* HO2⁻-mediated Si–H bond oxidation of the Si model cluster Si(SiH3)(OH)2–H in water, 3 further explicit waters, etchant at 1 mol/L, multistep oxidation: ωB97M-V/SMD//B3LYP-D4 (remark: this method missed its lab check) in vacuo electronic energy contribution to the free energy of activation at 25 °C 66.9 kJ/mol, continuum solvation component of the Gibbs free energy barrier at 25 °C -3.2 kJ/mol, ZPE part of the Gibbs barrier (25 °C) -5.7 kJ/mol, thermal enthalpy term in the activation free energy at 25 °C -1.8 kJ/mol, contribution of the entropy of activation to ΔG‡ at 25 °C (−TΔS‡) 7.7 kJ/mol
* HCl attack on Ga(OH)2(H2O)–OIn(OH)2(H2O) with rupture of the Ga–O bond in aqueous solution (molecular model of indium, gallium, zinc or tin oxides such as IGZO or ITO), 3 further explicit waters, etchant at 1 mol/L, its parts already together, a path on which the metal first binds the new group: ωB97M-V/SMD//B3LYP-D4 (remark: this method missed its lab check; rough, as its top isn't a saddle; the metal has fewer neighbors than in many solids, so may react far more easily than its film; the metal may hold too few waters; ωB97M-V's barriers on metals are below measured ones; forms with a further bridge, which can be much lower, were left out) in vacuo electronic energy contribution to the free energy of activation at 25 °C 8.1 kJ/mol, continuum solvation component of the Gibbs free energy barrier at 25 °C 29.2 kJ/mol, ZPE part of the Gibbs barrier (25 °C) -3.4 kJ/mol, thermal enthalpy term in the activation free energy at 25 °C -0.8 kJ/mol, contribution of the entropy of activation to ΔG‡ at 25 °C (−TΔS‡) 0.4 kJ/mol
* wet-etch step in which aqueous HF2⁻ cleaves SiH3-H at the Si-H bond, 3 further explicit waters, etchant at 1 mol/L, associative path: ωB97M-V/SMD//B3LYP-D4 (remark: this method missed its lab check) in vacuo electronic energy contribution to the free energy of activation at 25 °C 29.9 kJ/mol, continuum solvation component of the Gibbs free energy barrier at 25 °C -2.6 kJ/mol, ZPE part of the Gibbs barrier (25 °C) 5.9 kJ/mol, thermal enthalpy term in the activation free energy at 25 °C 1.2 kJ/mol, contribution of the entropy of activation to ΔG‡ at 25 °C (−TΔS‡) 35.1 kJ/mol
* aqueous-phase reaction of OH⁻ and N(CH3)4⁺ with the silicon cluster model Si(SiH3)(OH)2-SiH3 that breaks the Si–Si bond, 3 further explicit waters, etchant at 1 mol/L, its parts already together, associative path: ωB97M-V/SMD//B3LYP-D4 (remark: this method missed its lab check) in vacuo electronic energy contribution to the free energy of activation at 25 °C 46.8 kJ/mol, continuum solvation component of the Gibbs free energy barrier at 25 °C -8.5 kJ/mol, ZPE part of the Gibbs barrier (25 °C) 3.5 kJ/mol, thermal enthalpy term in the activation free energy at 25 °C -7.3 kJ/mol, contribution of the entropy of activation to ΔG‡ at 25 °C (−TΔS‡) 18.2 kJ/mol
* the aqueous cleavage of the In-O bond of [In(OH)3-OSi(OH)3]⁻ (a cluster model of a silicate of In) by HF, 3 further explicit waters, etchant at 1 mol/L, a path on which the metal first binds the new group: ωB97M-V/SMD//B3LYP-D4 (remark: this method missed its lab check; the metal has fewer neighbors than in many solids, so may react far more easily than its film; the metal may hold too few waters; ωB97M-V's barriers on metals are below measured ones; forms with a further bridge, which can be much lower, were left out) in vacuo electronic energy contribution to the free energy of activation at 25 °C 62.2 kJ/mol, continuum solvation component of the Gibbs free energy barrier at 25 °C -10.5 kJ/mol, ZPE part of the Gibbs barrier (25 °C) -13.2 kJ/mol, thermal enthalpy term in the activation free energy at 25 °C -2.5 kJ/mol, contribution of the entropy of activation to ΔG‡ at 25 °C (−TΔS‡) 4.0 kJ/mol
* aqueous cleavage of the Si-Si bond of SiH3-SiH3 (a cluster model of silicon) by water (helped by F⁻), 3 further explicit waters, etchant at 1 mol/L, direct path with no adduct: ωB97M-V/SMD//B3LYP-D4 (remark: this method missed its lab check; rough, as its top isn't a saddle) in vacuo electronic energy contribution to the free energy of activation at 25 °C 80.9 kJ/mol, continuum solvation component of the Gibbs free energy barrier at 25 °C -12.6 kJ/mol, ZPE part of the Gibbs barrier (25 °C) -5.6 kJ/mol, thermal enthalpy term in the activation free energy at 25 °C 4.3 kJ/mol, contribution of the entropy of activation to ΔG‡ at 25 °C (−TΔS‡) 35.3 kJ/mol
* aqueous cleavage of the Si-Cl bond of Si(SiH3)3-Cl (a cluster model of silicon after a halogen's etch) by HO2⁻ (keeping its O-O bond), 3 further explicit waters, etchant at 1 mol/L, associative path: ωB97M-V/SMD//B3LYP-D4 (remark: this method missed its lab check; rough, as its top isn't a saddle) in vacuo electronic energy contribution to the free energy of activation at 25 °C -94.2 kJ/mol, continuum solvation component of the Gibbs free energy barrier at 25 °C 74.7 kJ/mol, ZPE part of the Gibbs barrier (25 °C) 4.2 kJ/mol, thermal enthalpy term in the activation free energy at 25 °C -0.2 kJ/mol, contribution of the entropy of activation to ΔG‡ at 25 °C (−TΔS‡) 54.0 kJ/mol
* Si–Ge bond cleavage in SiH2(GeH3)-GeH3 (a cluster model of SiGe) by aqueous F⁻ in the presence of NH4⁺, 3 further explicit waters, etchant at 1 mol/L, its parts already together, direct path with no adduct: ωB97M-V/SMD//B3LYP-D4 (remark: this method missed its lab check; rough, as its top isn't a saddle; a lower path may exist; ωB97M-V's barriers for Ge and SiGe are far above those from measured etch rates) in vacuo electronic energy contribution to the free energy of activation at 25 °C 173.2 kJ/mol, continuum solvation component of the Gibbs free energy barrier at 25 °C -124.2 kJ/mol, ZPE part of the Gibbs barrier (25 °C) -1.9 kJ/mol, thermal enthalpy term in the activation free energy at 25 °C 6.7 kJ/mol, contribution of the entropy of activation to ΔG‡ at 25 °C (−TΔS‡) 36.6 kJ/mol
* bond-cleaving attack of HF, accompanied by AcOH, on the Si–N bond of the Si3N4 cluster model Si(NHSiH3)3-NH2 in water, 3 further explicit waters, etchant at 1 mol/L, its parts already together, associative path: ωB97M-V/SMD//B3LYP-D4 (remark: this method missed its lab check; ωB97M-V's Si-N barriers are far below those from measured etch rates) in vacuo electronic energy contribution to the free energy of activation at 25 °C 51.9 kJ/mol, continuum solvation component of the Gibbs free energy barrier at 25 °C -6.1 kJ/mol, ZPE part of the Gibbs barrier (25 °C) -14.1 kJ/mol, thermal enthalpy term in the activation free energy at 25 °C 5.2 kJ/mol, contribution of the entropy of activation to ΔG‡ at 25 °C (−TΔS‡) -13.0 kJ/mol
* aqueous cleavage of the Si-O bond of SiF3-OSi(CH3)3 (a cluster model of a silylated oxide or low-k film) by water (helped by H3PO4), 3 further explicit waters, etchant at 1 mol/L, associative path: ωB97M-V/SMD//B3LYP-D4 (remark: this method missed its lab check) in vacuo electronic energy contribution to the free energy of activation at 25 °C 10.5 kJ/mol, continuum solvation component of the Gibbs free energy barrier at 25 °C -29.2 kJ/mol, ZPE part of the Gibbs barrier (25 °C) 11.7 kJ/mol, thermal enthalpy term in the activation free energy at 25 °C -3.5 kJ/mol, contribution of the entropy of activation to ΔG‡ at 25 °C (−TΔS‡) 66.4 kJ/mol
* aqueous cleavage of the Ga-O bond of [Ga(OH)3-OSi(OH)3]⁻ (a cluster model of a silicate of Ga) by HF with H3O⁺, 3 further explicit waters, etchant at 1 mol/L, its parts already together, a path on which the metal first binds the new group: ωB97M-V/SMD//B3LYP-D4 (remark: this method missed its lab check; the metal has fewer neighbors than in many solids, so may react far more easily than its film; the metal may hold too few waters; ωB97M-V's barriers on metals are below measured ones; forms with a further bridge, which can be much lower, were left out) in vacuo electronic energy contribution to the free energy of activation at 25 °C 39.2 kJ/mol, continuum solvation component of the Gibbs free energy barrier at 25 °C -2.9 kJ/mol, ZPE part of the Gibbs barrier (25 °C) -7.1 kJ/mol, thermal enthalpy term in the activation free energy at 25 °C -0.5 kJ/mol, contribution of the entropy of activation to ΔG‡ at 25 °C (−TΔS‡) -0.8 kJ/mol
* Si-Si scission by HF2⁻(aq) (Si model cluster: Si(SiH3)2(OH)-SiH3), 4 further explicit waters, etchant at 1 mol/L, associative path: ωB97M-V/SMD//B3LYP-D4 (remark: this method missed its lab check) in vacuo electronic energy contribution to the free energy of activation at 25 °C -22.3 kJ/mol, continuum solvation component of the Gibbs free energy barrier at 25 °C 45.3 kJ/mol, ZPE part of the Gibbs barrier (25 °C) -5.5 kJ/mol, thermal enthalpy term in the activation free energy at 25 °C -1.6 kJ/mol, contribution of the entropy of activation to ΔG‡ at 25 °C (−TΔS‡) 56.8 kJ/mol
* the aqueous oxidation of the Ge-H bond of GeH(GeH3)2-H (a cluster model of germanium) by H2O2, 6 further explicit waters, etchant at 1 mol/L, one-step oxidation: ωB97M-V/SMD//B3LYP-D4 (remark: this method missed its lab check; B3LYP-D4 and ωB97M-V disagree, so the saddle may be misplaced; probably too high, as this functional overestimates saddles with a long O-O bond; ωB97M-V's barriers for Ge and SiGe are far above those from measured etch rates) in vacuo electronic energy contribution to the free energy of activation at 25 °C 128.6 kJ/mol, continuum solvation component of the Gibbs free energy barrier at 25 °C -7.1 kJ/mol, ZPE part of the Gibbs barrier (25 °C) -10.0 kJ/mol, thermal enthalpy term in the activation free energy at 25 °C 5.2 kJ/mol, contribution of the entropy of activation to ΔG‡ at 25 °C (−TΔS‡) 42.9 kJ/mol
* aqueous cleavage of the Si-O bond of Si(CH3)3-OSi(OH)3 (a cluster model of a silylated oxide or low-k film) by water (helped by H2SO4), 3 further explicit waters, etchant at 1 mol/L, its parts already together, direct path with no adduct: ωB97M-V/SMD//B3LYP-D4 (remark: this method missed its lab check) in vacuo electronic energy contribution to the free energy of activation at 25 °C -32.5 kJ/mol, continuum solvation component of the Gibbs free energy barrier at 25 °C 53.8 kJ/mol, ZPE part of the Gibbs barrier (25 °C) 7.2 kJ/mol, thermal enthalpy term in the activation free energy at 25 °C 1.6 kJ/mol, contribution of the entropy of activation to ΔG‡ at 25 °C (−TΔS‡) 52.7 kJ/mol
* the aqueous cleavage of the Sn-O bond of Sn(OH)3-OSi(OH)3 (a cluster model of a silicate of Sn) by H3PO4, 3 further explicit waters, etchant at 1 mol/L, a path on which the metal first binds the new group: ωB97M-V/SMD//B3LYP-D4 (remark: this method missed its lab check; the vibrations don't confirm a saddle; the metal has fewer neighbors than in many solids, so may react far more easily than its film; the metal may hold too few waters; ωB97M-V's barriers on metals are below measured ones; forms with a further bridge, which can be much lower, were left out) in vacuo electronic energy contribution to the free energy of activation at 25 °C -10.6 kJ/mol, continuum solvation component of the Gibbs free energy barrier at 25 °C 71.4 kJ/mol, ZPE part of the Gibbs barrier (25 °C) -6.9 kJ/mol, thermal enthalpy term in the activation free energy at 25 °C 1.1 kJ/mol, contribution of the entropy of activation to ΔG‡ at 25 °C (−TΔS‡) -4.5 kJ/mol
* F⁻-mediated aqueous Si–N bond hydrolysis in the Si(OH)3-N(SiH3)2 cluster model of SiN_x, 3 further explicit waters, etchant at 1 mol/L, direct path with no adduct: ωB97M-V/SMD//B3LYP-D4 (remark: this method missed its lab check; ωB97M-V's Si-N barriers are far below those from measured etch rates) in vacuo electronic energy contribution to the free energy of activation at 25 °C -43.3 kJ/mol, continuum solvation component of the Gibbs free energy barrier at 25 °C 70.8 kJ/mol, ZPE part of the Gibbs barrier (25 °C) 6.8 kJ/mol, thermal enthalpy term in the activation free energy at 25 °C -5.2 kJ/mol, contribution of the entropy of activation to ΔG‡ at 25 °C (−TΔS‡) 66.6 kJ/mol